Simulation summary

We ran DFT (LDA) on the point defect Te_Sb in Ga₃PAsSb [P3m1] (sublattice concentration 1/4) (remark: doubtful: it includes the strain energy of another functional's geometry) and found that its substitution energy E_sub is 0.08 eV.
We ran MACE-MPA-0 (machine-learned potential) on the point defect Sb_Pb in PbTiS₂Se₂ [P3m1] (sublattice concentration 1/4) (remark: doubtful: it includes the strain energy of another functional's geometry) and found that its substitution energy E_sub is -0.56 eV.
When the point defect Cl_S (site 3 of 5) in ordered Cd₀.₈Hg₀.₂S [Cm] (sublattice concentration 1/15) is calculated with PBE+D3(BJ) (remark: doubtful: it includes the strain energy of another functional's geometry), the substitution energy E_sub is 0.24 eV.
When Ag substituting for Mg in KMgAs [Pmmn] (under -3% of biaxial strain in the (100) plane (on the ordered crystal's own axes), 1 in 8) is calculated with DFT (PBE), the substitution energy E_sub is 1.71 eV.
When the point defect Mg_Ti (site 3 of 3) in Al₉Nb₃Ti₄ [P4/mmm] (sublattice concentration 1/8) is calculated with PET-MAD-S 1.6 (machine-learned potential), the substitution energy E_sub is 1.25 eV.
We ran PET-MAD-S 1.6+D3(BJ) (machine-learned potential) on the point defect Ga_Cd (next to 1 S and 3 Se) in ordered CdS₀.₅Se₀.₅ [P3m1] (sublattice concentration 1/16) and found that its substitution energy E_sub is 0.22 eV.
We ran PET-MAD-S 1.6 (machine-learned potential) on Sc substituting for Sr in Sr2TiNbO6 [I4/m] (1 in 6) and found that its substitution energy E_sub is 1.58 eV.
We ran MACE-MPA-0 (machine-learned potential) on the point defect Al_Zn in wurtzite zinc sulphide (sublattice concentration 1/18) and found that its substitution energy E_sub is -0.55 eV.